DFT results

| crystal | symmetry | case | theory | nearest-neighbor H–Al distance [angstrom] | nearest-neighbor H–Sb distance [angstrom] | H–Sb distance (2nd to 3rd nearest Sb atoms) [angstrom] | 4th shortest H–Sb interatomic distance [angstrom] | distance between H and its 2nd closest neighboring Al atom [angstrom] | distance from H to each of its 3rd to 4th closest Al neighbors [angstrom] |
|---|---|---|---|---|---|---|---|---|---|
| AlSb | F-43m | interstitial H, charge +1 | DFT-PBEsol | 1.78 | 1.79 | 3.43 | 3.46 | 3.47 | 3.50 |